Simulation summary

Calculations on a (110) slab of FeSi-type PtAl (film thickness 10.3 Å) with MEAM (force field) yield a surface energy per unit area of 1.89 J/m2. With GGA-PBE, we obtain for a (11-20) slab of trigonal MgZn3S2Se2 (space group P3m1) (film thickness 10.0 Å) a surface energy per unit area of 0.31 J/m2. With GGA-PBEsol, we obtain for a (101) slab of tetragonal Zr2Fe (film thickness 8.3 Å) a surface energy per unit area of 2.01 J/m2. Calculations on a (111) slab of cubic cesium tin(IV) chloride (space group Fm-3m) (film thickness 17.3 Å) with GGA-PBE (remark: doubtful: it includes the strain energy of another functional's geometry) yield a surface energy per unit area of 0.00 J/m2. Calculations on the (010) surface of KSb (space group P21/c) (17.7 Å film) with PBE+D3 (remark: doubtful: it includes the strain energy of another functional's geometry) yield a surface energy per unit area of 0.44 J/m2. With PET-MAD-S 1.6 (machine-learned potential), we obtain for a (001) slab of orthorhombic CuAl4 (space group Immm) (film thickness 21.1 Å) a surface energy per unit area of 1.18 J/m2. With PET-OMAD-S (machine-learned potential), we obtain for a (11-20) slab of trigonal ordered Ga0.75Al0.25As (space group P3m1) (film thickness 4.0 Å) a surface energy per unit area of 0.57 J/m2. With GGA-PBEsol, we obtain for a (11-20) slab of rhombohedral InGa2Al2Sb5 (space group R3m) (film thickness 4.4 Å) a surface energy per unit area of 0.46 J/m2. Calculations on a (100) slab of tetragonal LaCuSbO (space group P4/nmm) (film thickness 8.2 Å) with PBE+D3(BJ) (remark: doubtful: it includes the strain energy of another functional's geometry) yield a surface energy per unit area of 0.91 J/m2. With SevenNet-0+D3(BJ) (machine-learned potential), we obtain for a (110) slab of cubic zinc(II) oxide (space group F-43m) (film thickness 8.1 Å) a surface energy per unit area of 1.18 J/m2. Calculations on a (010) slab of monoclinic Sn2Ge4Se3Te3 (space group Cm) (film thickness 12.5 Å) with SevenNet-l3i5 (machine-learned potential) yield a surface energy per unit area of 0.23 J/m2. Calculations on a (010) slab of MnP-type nickel germanide (film thickness 8.7 Å) with GGA-PBE yield a surface energy per unit area of 1.43 J/m2. With PW91, we obtain for a (0001) slab of hexagonal lanthana (film thickness 6.0 Å) (remark: doubtful: it includes the strain energy of another functional's geometry) a surface energy per unit area of 0.64 J/m2. With MACE-MPA-0 (machine-learned potential), we obtain for a (0001) slab of D024 TiNi3 (film thickness 10.4 Å) a surface energy per unit area of 1.96 J/m2. Calculations on a (0001) slab of rhombohedral indium(III) sulfide (space group R-3c) (film thickness 5.9 Å) with SevenNet-l3i5 (machine-learned potential) yield a surface energy per unit area of 0.21 J/m2. Calculations on the (0001) surface of α-quartz SiO2 (space group P3221) (5.5 Å film) with TPSS (remark: doubtful: it includes the strain energy of another functional's geometry) yield a surface energy per unit area of 2.35 J/m2. Experiment gives SiO2 (quartz, P3121) a mean surface energy of 0.78 J/m² (powder). With LDA, we obtain for a (001) slab of monoclinic MnFe2Ni3 (space group P2/m) (film thickness 18.2 Å) (remark: doubtful: it includes the strain energy of another functional's geometry) a surface energy per unit area of 3.17 J/m2. With r²SCAN, we obtain for a (010) slab of monoclinic ordered Ga0.5Al0.5Sb (space group Cm) (film thickness 8.4 Å) (remark: doubtful: it includes the strain energy of another functional's geometry) a surface energy per unit area of 0.44 J/m2. With GGA-PBE, we obtain for a (11-20) slab of rhombohedral ordered Sc0.5Al0.5N (space group R-3m) (film thickness 7.6 Å) a surface energy per unit area of 2.58 J/m2. Calculations on the (010) surface of M'-YTaO4 (space group P2/c) (16.6 Å film) with GGA-PBE yield a surface energy per unit area of 0.59 J/m2. With PW91, we obtain for the (10-10) surface of Fe2P-type Pt2Ge (space group P-62m) (17.8 Å film) (remark: doubtful: it includes the strain energy of another functional's geometry) a surface energy per unit area of 1.22 J/m2. With PET-OMAD-S+D3(BJ) (machine-learned potential), we obtain for a (0001) slab of quartz-type germania (film thickness 11.2 Å) a surface energy per unit area of 1.22 J/m2. With LDA, we obtain for a (0001) slab of rhombohedral Pt2Bi3Sb (space group R-3) (film thickness 4.0 Å) (remark: doubtful: it includes the strain energy of another functional's geometry) a surface energy per unit area of 0.66 J/m2. Calculations on a (101) slab of tetragonal copper(II) oxide (space group P4_2/mmc) (film thickness 10.1 Å) with PBE+D3(BJ) (remark: doubtful: it includes the strain energy of another functional's geometry) yield a surface energy per unit area of 0.96 J/m2. With GGA-PBE, we obtain for a (110) slab of tetragonal ZrTi2N3 (space group I4/mmm) (film thickness 6.5 Å) (remark: doubtful: it includes the strain energy of another functional's geometry) a surface energy per unit area of 1.17 J/m2. Calculations on a (010) slab of orthorhombic cadmium antimonide (space group Pbca) (film thickness 4.1 Å) with SevenNet-l3i5 (machine-learned potential) yield a surface energy per unit area of 0.21 J/m2. Calculations on a (11-20) slab of trigonal ScCu2GaO4 (space group P-3m1) (film thickness 4.6 Å) with GGA-PBEsol yield a surface energy per unit area of 1.12 J/m2. Calculations on a (11-20) slab of trigonal In2NP (space group P3m1) (film thickness 5.7 Å) with PBE+D3(BJ) (remark: doubtful: it includes the strain energy of another functional's geometry) yield a surface energy per unit area of 0.78 J/m2. Calculations on a (0001) slab of A-type lutetia (film thickness 11.4 Å) with LDA (remark: doubtful: it includes the strain energy of another functional's geometry) yield a surface energy per unit area of 1.13 J/m2. Calculations on a (10-10) slab of wurtzite cadmium telluride (film thickness 16.2 Å) with PET-OMAD-S+D3(BJ) (machine-learned potential) yield a surface energy per unit area of 0.44 J/m2. With WC, we obtain for a (11-20) slab of w-boron nitride (space group P6_3mc) (film thickness 8.9 Å) (remark: doubtful: it includes the strain energy of another functional's geometry) a surface energy per unit area of 2.80 J/m2. Calculations on a (010) slab of orthorhombic ordered Hf0.5Ti1.5N (space group Amm2) (film thickness 3.5 Å) with PET-OMAD-S (machine-learned potential) yield a surface energy per unit area of 2.15 J/m2.